Calculated properties

| crystal | symmetry | functional | result |
|---|---|---|---|
| O4 Ru1 Ta1 | I4₁md | DFT-r2SCAN | formation energy per atom -2.2 eV atom⁻¹ |
| Bi2 Ca1 Ge2 | P1̄ | DFT-r2SCAN | theoretical density 7.05 g/cm^3; decomposition energy (negative if stable) 58 meV/atom; cohesive energy 3.20 eV atom⁻¹; density of states at the Fermi level 0.18 per eV per atom |